BaRhBiSb (space group P4/nmm, No. 129) was studied in r2SCAN+rVV10, where its real part ε1 of the complex permittivity for 633 nm light equals -4.2 and its ε″(633 nm) equals 8.6.
Within r2SCAN, Pd5Au6Sn (space group Immm) is found to have a real part ε1 of the complex permittivity for 633 nm light of -9.2 and an ε″(633 nm) of 15.
Ni2ZnSi (space group Fm-3m, No. 225) was studied in r2SCAN, where its real part ε1 of the complex permittivity for 633 nm light equals -0.72 and its ε″(633 nm) equals 7.1.
Within r2SCAN, Y3NiIr2Al3 (space group P-62m, No. 189) is found to have a real part ε1 of the complex permittivity for 633 nm light of -1.6 and an ε″(633 nm) of 23.
Within r2SCAN+rVV10, Ge2AsTe3 (space group Immm, No. 71) is found to have a real part ε1 of the complex permittivity for 633 nm light of -38 and an ε″(633 nm) of 28.
Within r2SCAN, Sc2Cu3Zn (space group P6_3/mmc, No. 194) is found to have a real part ε1 of the complex permittivity for 633 nm light of -4.8 and an ε″(633 nm) of 15.
Within r2SCAN, Hf2Rh2In (space group P4/mbm, No. 127) is found to have a real part ε1 of the complex permittivity for 633 nm light of 2.4 and an ε″(633 nm) of 14.
Within r2SCAN, PrOs4Sb12 (space group Im-3, No. 204) is found to have a real part ε1 of the complex permittivity for 633 nm light of 16 and an ε″(633 nm) of 17.